Simulation summary

[r2SCAN] C22H30N4O12Zn3 (space group P-1): r2SCAN gap without the coupling = 2.53 eV
[r2SCAN] Zn(OH)2 (space group P212121): r2SCAN gap without the coupling = 3.51 eV
[r2SCAN] CeOSe (space group P4/nmm): r2SCAN gap without the coupling = 0.15 eV
[r2SCAN] Pb2YSbO6 (space group C2/c): r2SCAN gap without the coupling = 3.31 eV
[r2SCAN] RbTlCdO2 (space group C2/m): r2SCAN gap without the coupling = 1.54 eV
[r2SCAN] Hg3O2(SO4) (space group P3121): r2SCAN gap without the coupling = 1.06 eV
[r2SCAN] Na8Bi2Se (space group Immm): r2SCAN gap without the coupling = 0.31 eV
[r2SCAN] CaMgF4 (space group Cmc21): r2SCAN gap without the coupling = 7.65 eV
[r2SCAN] C12H32Cl2MgN4O6 (space group P-1): r2SCAN gap without the coupling = 4.82 eV
[r2SCAN] La2Zn2O5 (space group Pnma): r2SCAN gap without the coupling = 2.27 eV
[r2SCAN] FrY3F10 (space group Fm-3m): r2SCAN gap without the coupling = 7.83 eV
[r2SCAN] LiAgGaF5 (space group C2/c): r2SCAN gap without the coupling = 3.07 eV